Pm-3m RuAl(100)/Pnma PbCl$_{2}$(001) interface, coincidence cell 4; r2SCAN+rVV10; shortest distance across: 2.37 Å; interface dipole: 0.139 eV
R-3m CaCN$_{2}$(01-12)/Fm-3m PbS(110) interface; r2SCAN+rVV10; work of separation: 0.418 J/m²; shortest distance across: 2.59 Å; interface dipole: -0.246 eV
Fm-3m Al(100) on I4/mmm MoSi2(001); r2SCAN+rVV10; work of separation: 2.46 J/m²; shortest distance across: 2.43 Å; contact potential: -0.279 eV
P-3m1 TiSe$_{2}$(0001)/Fm-3m AgBr(111) interface; r2SCAN+rVV10; shortest distance across: 2.60 Å; interface dipole: -0.691 eV
P-3m1 MgO2H2(0001) on F-43m CdS(111)A; r2SCAN+rVV10 with HSE06 band edges; valence offset (film less substrate): 0.990 eV; conduction offset (film less substrate): 5.42 eV
Fm-3m Ir$_{2}$P(100)/Fm-3m Cu(100) interface, coincidence cell 4; r2SCAN+rVV10; work of separation: 3.90 J/m²; shortest distance across: 2.46 Å; contact potential: 0.719 eV
Pm-3n Nb$_{3}$Au(100)/Fm-3m PbTe(100) interface; r2SCAN+rVV10; shortest distance across: 2.77 Å; interface dipole: 0.429 eV
Pm-3m MgAu(100)/Fm-3m TiC(100) interface; r2SCAN+rVV10; work of separation: 1.78 J/m²; shortest distance across: 2.17 Å; contact potential: 0.290 eV
P-3m1 Ge$_{2}$Sb$_{2}$Te$_{5}$(0001)/Fm-3m PbSe(100) interface, coincidence cell 2; r2SCAN+rVV10; work of separation: 0.346 J/m²; shortest distance across: 3.50 Å; interface dipole: -0.00198 eV
Mn6GeSi (P-6m2); r²SCAN; density: 6.81 g/cm³; energy above competing phases: 62 meV/atom; cohesive energy: 3.65 eV/atom; states at Fermi level: 0.50 per eV per atom
tantalum gallium silicide Ta$_{4}$GaSi (P4/mcc); r²SCAN; bulk modulus: 214 GPa
Pm-3n V3Si(111) on P63/mmc Co(0001); r2SCAN+rVV10; work of separation: 4.41 J/m²; shortest distance across: 2.34 Å; contact potential: -0.989 eV
P2$_{1}$2$_{1}$2$_{1}$ BeO$_{2}$H$_{2}$(001)/Fm-3m PbTe(100) interface; r2SCAN+rVV10; work of separation: 0.421 J/m²; shortest distance across: 2.76 Å; interface dipole: -0.863 eV
Ca-Zr-Ir compound CaZr$_{2}$Ir$_{2}$ (I4/mmm), (1 0 3) surface plane; r²SCAN; work function: 3.2 eV
Si(111) covered by La; r²SCAN; interface energy: -2.55 J/m²
PtSSe on Mo0.75W0.25Se2; HSE06 with r2SCAN's spin-orbit shift; computed lower sheet's gap: 1.78 eV; computed upper sheet's gap: 2.11 eV